Computed values

orthorhombic BaAg2In2 (#67), barium-site zirconium (Zr_Ba), 1 of 6 replaced by DFT (PBEsol) => density of states within about 0.4 eV of the Fermi energy 0.608 states/eV per atom
cubic Ti6Ir7Al16 (#225), aluminum-site gallium (Ga_Al) (13-fold site), 1 of 16 replaced by r²SCAN+D3(BJ)-ATM+SOC => ΔE_sub 0.66 eV
tetragonal Hf4NbN4 (#87) by DFT (PBEsol) => ΔEf -1.65 eV per atom
cubic Cr2Pt6B (#225) by DFT (PBEsol) => ΔEf -0.19 eV per atom
rhombohedral Ti2Cr2CN3 (#166), neutral chromium vacancy (V_Cr), 32-atom supercell, elemental reference states by DFT (PBEsol) (remark: doubtful) => energy of formation 1.65 eV
Zn6SSe5 (Pmm2), Te substituting for Se (site 2 of 3), 1 in 10 by r2SCAN meta-GGA => ΔE_sub 0.75 eV
orthorhombic Cd2Zn3S3Se2 (#44), (100) slab, 7.9-Å-thick slab by r²SCAN+SOC (remark: doubtful: it includes the strain energy of another functional's geometry) => surface energy γ 0.43 J m-2
monoclinic CaLaAgTe3 (#11) by r2SCAN meta-GGA => directionally averaged hole effective mass (harmonic mean) 0.450 m₀
Sn3Se3S, neutral selenium-on-tin antisite (Se_Sn) (next to 2 S and 2 Se) in a sheet, 28 atoms per supercell by DFT (PBEsol) (remark: doubtful) => conduction band minimum below the vacuum level 4.93 eV
TiAl3Co2Cu4 (Amm2) by MACE-MPA-0 (machine-learned potential) => atomic volume 12.5 Å³/atom
tetragonal Pd5ZnSe (#123), palladium-site silver (Ag_Pd) (12-fold site), 1 of 20 replaced by DFT (PBEsol) => density of states within about 0.4 eV of the Fermi energy 0.319 states/eV per atom
trigonal Zr2Pd3NiAl2 (#156), (11-20) slab, 6.3-Å-thick slab by MACE-MPA-0 (machine-learned potential) => surface energy γ 1.59 J m-2
tetragonal HfSn2SiO8 (#119), silicon-site gallium (Ga_Si), 1 of 4 replaced by r2SCAN meta-GGA => ΔE_sub 5.60 eV
trigonal TaWMoN3 (#143) by r2SCAN meta-GGA => density of states within about 0.4 eV of the Fermi energy 0.578 states/eV per atom
Mg2LaPd (Cmcm), Al substituting for Mg, 1 in 12 by r2SCAN meta-GGA => density of states within about 0.4 eV of the Fermi energy 0.523 states/eV per atom
FrGaSSe (P-1), (100) surface, 11.1 Å film by r2SCAN meta-GGA => calculated minimum direct band gap 2.828 eV
tetragonal TaMnPd6 (#123), tantalum-site titanium (Ti_Ta), 1 of 4 replaced by DFT (PBEsol) => lattice parameter along the a axis 3.883 angstrom, lattice constant c 7.748 angstrom, avg. dopant–NN distance (12 neighbors) 2.731 angstrom, volume change per atom -0.485 %
monoclinic TaTi3Cu6Ga2 (#8) by HSE06 hybrid DFT (remark: doubtful) => E_mix (ref. Ti2Cu3Ga and Ta2Cu3Ga, both Cmmm) 11.18 meV per atom
PbGeGa2F10 (C2) by SevenNet-0 (machine-learned potential) => ω_max(Γ) of the simulation cell 545.0 cm⁻¹
LaO2 (C2/m), (010) surface, 10.2 Å film by r²SCAN+rVV10+SOC => ionization potential 3.80 eV
tetragonal ZrNbCN (#99), niobium-site hafnium (Hf_Nb) (next to 1 C and 5 N), Hf doping level: 25% by r²SCAN+D3(BJ)-ATM => density of states within about 0.4 eV of the Fermi energy 0.320 states/eV per atom
CuZnRhO4 (Imma), neutral Zn-on-Rh antisite, 28-atom cell by r2SCAN meta-GGA => average outward breathing displacement of the defect's nearest neighbours 0.068 angstrom, greatest distance moved by any host atom 0.112 angstrom
Pt3Pd2Ga (C2/m) by r2SCAN meta-GGA => calculated band gap 0.00 eV
Y3AlSe2, (001) film, about 13 Å thick (on the ordered crystal's own axes), with Lu for the outermost Y by HSE12s => calculated band gap 0.00 eV